Ga2Al5P4Sb3 in R3m by SevenNet-l3i5 (machine-learned potential) => formation energy from the elements -0.34 eV per atom
monoclinic Sr2MnZnO2Te2 in Cm by r2SCAN meta-GGA => formation energy from the elements -1.86 eV per atom
monoclinic LaHS2 in P21/m by PBEsol+D3(BJ) (remark: doubtful: it includes the strain energy of another functional's geometry) => formation energy from the elements -1.52 eV per atom
hexagonal BSe in P63/mmc by rev-vdW-DF2 => formation energy from the elements 1.00 eV per atom
monoclinic CuPdIn in C2/m by SG4 => formation energy from the elements -0.29 eV per atom
CsCl-type CoSi in Pm-3m by HSE06 hybrid DFT => formation energy from the elements -0.33 eV per atom [measured: CoSi (FeSi type, P213): formation enthalpy = -24 kcal/mol]
tetragonal CuMg2AlS4 in I-42m by r2SCAN+D3(BJ)-ATM => formation energy from the elements -1.35 eV per atom
trigonal Sc2O2Se in P-3m1 by MS-PBEl => formation energy from the elements -2.95 eV per atom
cubic TaRu3B in Pm-3m by DFT-LDA => formation energy from the elements -0.28 eV per atom
tetragonal ZnIn2SiP4 in I-42m by HSE06 hybrid DFT => formation energy from the elements -0.33 eV per atom
orthorhombic Ga3PAsBi in Imm2 by PET-OMAD-S (machine-learned potential) => formation energy from the elements -0.16 eV per atom
trigonal Mo2Al in P-3m1 by r2SCAN meta-GGA => formation energy from the elements -0.19 eV per atom